First-principles data

Li5CrCl8 in Cmmm by r²SCAN+U (remark: without LO-TO splitting) => highest optical phonon frequency at Γ 388 cm⁻¹
Cu2 O1 in Imma, no. 74, electrons in the conduction band by r²SCAN with spin–orbit coupling (remark: The undoped crystal's own electrons and holes change the coefficient by 10 μV/K or more up to 10¹⁸ per cm³ at 300 K, up to 10¹⁹ at 600 K and up to 10¹⁹ at 900 K, and the second set's often at heavier doping and lower temperature too. Those values hang on the overlap, and on giving electrons and holes the same relaxation time. r2SCAN can close a real gap. HSE06 gives these bands a gap of 0.80 eV) => Seebeck coefficient at 600 K and a carrier concentration of 1e+18 cm⁻³ -64 uV/K, Seebeck coefficient at 600 K and a carrier concentration of 1e+19 cm⁻³ -67 uV/K, Seebeck coefficient at 600 K and a carrier concentration of 1e+20 cm⁻³ -42 uV/K
SrCd2P2 in P-3m1 by r²SCAN with spin–orbit coupling => σ_aa/τ at zero doping and T = 600 K 4.8e-05 ×10¹⁸ per Ω m s, σ_aa/τ at zero doping and T = 900 K 0.0053 ×10¹⁸ per Ω m s, σ_c/τ (undoped, 600 K) 1.4e-05 ×10¹⁸ per Ω m s, σ_c/τ (undoped, 900 K) 0.0017 ×10¹⁸ per Ω m s
F9 K5 Th1 in Cmc2_1, no. 36 by r2SCAN => highest polar longitudinal optical phonon frequency 465 cm⁻¹
B36 C1 Ca2 Si9 in Cm, no. 8, at 600 K by r2SCAN => frequency below which phonons contribute 50% of κ_L 105 cm⁻¹, frequency below which phonons contribute 90% of κ_L 180 cm⁻¹
Fe1 H2 K1 O6 P2 in P6_3mc, no. 186 by r²SCAN+U and HSE06 => ε_∞ 2.82, ionic permittivity 5.06, refractive index 1.68, birefringence Δn 0.146, sub-gap reflectivity R 0.064, electronic contribution to the polarizability 13.6 Å³ per formula unit
312 MAX phase Ti3SnC2 by r2SCAN => T_c (μ* = 0.10) 0.00 K, T_c (μ* = 0.16) 0.00 K
wurtzite ZnS by r2SCAN (remark: signs depend on the cell's orientation) => piezoelectric strain coefficient d15 -3.7 pC/N, piezoelectric strain coefficient d31 -1.2 pC/N, piezoelectric strain coefficient d33 1.9 pC/N
Bi1 In1 La2 O7 in Imma, no. 74 by r2SCAN => square root of the per-axis mean-square displacement (MSD) of La at 298 K 0.074 Å, square root of the per-axis mean-square displacement (MSD) of Bi at 298 K 0.056 Å, square root of the per-axis mean-square displacement (MSD) of In at 298 K 0.064 Å, square root of the per-axis mean-square displacement (MSD) of O at 298 K 0.084 Å
Cu1 Fe1 La2 O6 in P2_1/c, no. 14 by r²SCAN+U (remark: without LO-TO splitting) => highest optical phonon frequency at Γ 609 cm⁻¹
Ag3 Cr1 F1 O4 in P-43m, no. 215 by r2SCAN => theoretical E_g 1.4 eV
Ag1 In1 S2 in R-3m, no. 166 by r2SCAN => root-mean-square displacement of silver along the c axis at 298 K 0.119 Å, root mean square atomic displacement (Ag, ⊥ c, 298 K) 0.161 Å, root-mean-square displacement of indium along the c axis at 298 K 0.113 Å, root mean square atomic displacement (In, ⊥ c, 298 K) 0.092 Å, root-mean-square displacement of sulfur along the c axis at 298 K 0.106 Å, root mean square atomic displacement (S, ⊥ c, 298 K) 0.106 Å
Ca1 Ge1 Se2 in Pm, no. 6 by r²SCAN with spin–orbit coupling (remark: The undoped crystal's own electrons and holes change the coefficient by 10 μV/K or more up to 10¹⁸ per cm³ at 900 K, and the second set's often at heavier doping and lower temperature too. Those values hang on the gap, and on giving electrons and holes the same relaxation time. r2SCAN usually makes a gap too narrow. HSE06 gives these bands a gap of 1.05 eV) => equilibrium electron-hole pair density of the undoped crystal at 600 K 4.9e+15 cm^-3, equilibrium electron-hole pair density of the undoped crystal at 900 K 1.8e+17 cm^-3
Al1 Cu1 Se1 Te1 in I2_12_12_1, no. 24, holes in the valence band by r²SCAN with spin–orbit coupling (remark: The undoped crystal's own electrons and holes change the coefficient by 10 μV/K or more up to 10¹⁸ per cm³ at 900 K, and the second set's often at heavier doping and lower temperature too. Those values hang on the gap, and on giving electrons and holes the same relaxation time. r2SCAN usually makes a gap too narrow. HSE06 gives these bands a gap of 1.70 eV) => Seebeck coefficient at 300 K and a carrier concentration of 1e+18 cm⁻³ 497 uV/K, Seebeck coefficient at 300 K and a carrier concentration of 1e+19 cm⁻³ 307 uV/K, Seebeck coefficient at 300 K and a carrier concentration of 1e+20 cm⁻³ 148 uV/K, Seebeck coefficient at 300 K and a carrier concentration of 1e+21 cm⁻³ 75 uV/K
Al1 F4 K1 in P4/mmm, no. 123, electrons in the conduction band by r²SCAN with spin–orbit coupling => Seebeck coefficient at 900 K and a carrier concentration of 1e+18 cm⁻³ -560 uV/K, Seebeck coefficient at 900 K and a carrier concentration of 1e+19 cm⁻³ -363 uV/K, Seebeck coefficient at 900 K and a carrier concentration of 1e+20 cm⁻³ -177 uV/K
Se1 Ta2 in P4/nmm, no. 129, at 300 K by r²SCAN+rVV10 => median phonon MFP for thermal transport 30 nm, median group speed of heat-conducting phonon modes 1.9 km s⁻¹, median lifetime of heat-carrying phonons 14 ps